Calculated properties

[r2SCAN] Hf2Ir in No. 227: wavelength (dip in reflectance) = 480 nm, reflectance (dip in reflectance) = 45 %
[r2SCAN] CaNiAs in No. 187: wavelength (dip in reflectance) = 550 nm, reflectance (dip in reflectance) = 38 %
[r2SCAN+rVV10] Cs2Sc2Sb2S in No. 139: wavelength (dip in reflectance) = 660 nm, reflectance (dip in reflectance) = 29 %
[r2SCAN] LaYAgAu in No. 216: wavelength (dip in reflectance) = 540 nm, reflectance (dip in reflectance) = 39 %
[r2SCAN+rVV10] Cu2AlGeTe4 in No. 121: wavelength (dip in reflectance) = 610 nm, reflectance (dip in reflectance) = 27 %
[r2SCAN] MgGa in Cmcm: wavelength (dip in reflectance) = 740 nm, reflectance (dip in reflectance) = 46 %
[r2SCAN] Zr2Ru6B in No. 225: wavelength (dip in reflectance) = 510 nm, reflectance (dip in reflectance) = 49 %
[r2SCAN] MgPt6Ga8 in No. 148: wavelength (dip in reflectance) = 660 nm, reflectance (dip in reflectance) = 42 %
[r2SCAN] Sc3CO2 in No. 71: wavelength (dip in reflectance) = 650 nm, reflectance (dip in reflectance) = 5 %
[r2SCAN] CaGa2Al2 in No. 139: wavelength (dip in reflectance) = 750 nm, reflectance (dip in reflectance) = 48 %
[r2SCAN] Cu5Ge2 in No. 166: wavelength (dip in reflectance) = 510 nm, reflectance (dip in reflectance) = 14 %
[r2SCAN] CaLaRh2Al in No. 44: wavelength (dip in reflectance) = 540 nm, reflectance (dip in reflectance) = 46 %